First-principles data

According to rev-vdW-DF2, the reaction Ir(CH2CHCH2)2(CH2CCH2)* → Ir(CH2CHCH2)2* + CH2CCH2* on Ir(211) has a length of the breaking Ir-C bond in the transition state of 2.39 Å, an absolute value of the transition-state imaginary frequency, frozen slab of 25 cm⁻¹, a total net Bader charge of the adsorbed species in the TS geometry of -0.43 e and a ZPE correction to the forward barrier of -0.01 eV.

At the rev-vdW-DF2 level, the reaction IrCp(CO)2* → IrCp(CO)* + CO* on Al/Ir-terminated IrAl(110) shows a length of the breaking Ir-C bond in the transition state of 3.10 Å, an absolute value of the transition-state imaginary frequency, frozen slab of 28 cm⁻¹, a total net Bader charge of the adsorbed species in the TS geometry of -0.74 e and a ZPE correction to the forward barrier of 0.00 eV.